Simulation summary

With optB88-vdW, we obtain for AlMn$_3$Nb$_2$ (P6$_3$/mmc, #194) a net spin moment of 0.34 μB per atom.
Calculations on Bi-site Pb (PbBi) (site 1 of 2) in BiMgO$_3$ (R3, #146) (25% Pb) with SCAN+rVV10 yield a theoretical maximum gap around the Fermi energy of 0.895 eV and a theoretical electronic gap between occupied and empty levels of 0.258 eV.
Calculations on Zn-site Al (AlZn) in GaZnCo$_2$Ir$_2$Ti$_2$ (P-4m2, #115) (1 in 4) with DFT-PBEsol yield a substitutional energy of -1.15 eV.
Calculations on Pd substituting for Ca (site 1 of 2) in Ca3V2O8 (C2/m) (1 in 12) with DFT-HSE06 (remark: doubtful: the cell's symmetry or starting geometry may have kept it from a lower structure) yield an average of the 6 shortest interatomic distances from the doping site of 2.287 Å.
Calculations on a (10-10) slab of InAuSc (P-62m, #189) (11.0 Å film) with r²SCAN+SOC yield a theoretical band gap E$_g$ of 0.00 eV.
With DFT-HSE06, we obtain for Ni$_3$Pd$_2$PtFe$_4$ (P4mm, #99) a N(E) within ~0.4 eV of E$_F$ of 0.428 states/eV per atom, a spin polarization around the Fermi energy of -46.64 % and a largest on-site spin moment of 3.472 μB.
Calculations on a (1 1 1) slab of Cs$_2$OsCl$_6$ (caesium hexachloroosmate) (Fm-3m, #225) (11.7 Å film) with DFT-HSE06 yield a largest on-site spin moment of 1.625 μB.
Calculations on a (1 0 0) slab of Ni$_3$GeSe$_4$ (I-42m, #121) (10.7 Å film) with DFT-r2SCAN yield a surface energy σ of 0.66 J/m².